First-principles data

- ZrNb3O6 (space group R-3): DFT (PBE) E_form -2.6 eV/atom
- LiNi2AlO6 (space group C2/m): r2SCAN+rVV10 E_form -1.7 eV/atom
- YCo5 (space group Cmmm): DFT (r2SCAN) E_form -0.1 eV/atom
- CaZn (space group Fd-3m): DFT (r2SCAN) E_form -0.2 eV/atom
- Ba3Si2O7 (space group R3m): hybrid DFT (HSE06) E_form -3.0 eV/atom
- LiLuSe2 (space group P2/m): hybrid DFT (HSE06) E_form -1.8 eV/atom
- vanadium dioxyfluoride (VO2F) (space group Cm): r2SCAN+U+rVV10 E_form -2.4 eV/atom
- Ba2Fe2O3S2 (space group R-3c): DFT (r2SCAN) E_form -2.0 eV/atom